DFT results

We ran PBEsol on Sr substituting for Y (6-fold site) in X2-Y2SiO5 in C2/c (1 in 8) and found that its substitution energy is 4.32 eV.
When TiSiGe in Pm is calculated with rSCAN (remark: doubtful: it includes the strain energy of another functional's geometry), the energy of mixing from TiSi2 and TiGe2 in the Cmcm structure is 23.33 meV/atom.